Computed values

DFT (r2SCAN) run on PtInSi [#129] finished: net magnetic moment μ = 0.00 μB/atom
r²SCAN+rVV10 run on MgNi₅As₄ [#12] finished: net magnetic moment μ = 0.00 μB/atom
DFT (r2SCAN) run on TiVSi4 [P4/mmm] finished: net magnetic moment μ = 0.00 μB/atom
r²SCAN+U+rVV10 run on LaVF₇ [#19] (remark: the magnetic order is undecided) finished: net magnetic moment μ = 0.11 μB/atom
DFT (r2SCAN) run on Ba₂Y₂S₅ [#10] finished: net magnetic moment μ = 0.00 μB/atom
r²SCAN+rVV10 run on Au5Ge2As3 [P1] finished: net magnetic moment μ = 0.00 μB/atom
r²SCAN+rVV10 run on Na4AlNH4 [P3m1] finished: net magnetic moment μ = 0.00 μB/atom
hybrid DFT (HSE06) run on BaLaMnF7 [P21/c] (remark: the magnetic order is undecided) finished: net magnetic moment μ = 0.50 μB/atom
DFT (r2SCAN) run on BaBiSbSe₂ [#11] finished: net magnetic moment μ = 0.00 μB/atom
r²SCAN+rVV10 run on MoAgAsS [#160] finished: net magnetic moment μ = 0.00 μB/atom
DFT (r2SCAN) run on Au2GeMoO6 [P21/m] finished: net magnetic moment μ = 0.00 μB/atom
DFT (r2SCAN) run on Na₂Nb₂Sb₂O [#139] (remark: the magnetic order is undecided) finished: net magnetic moment μ = 0.00 μB/atom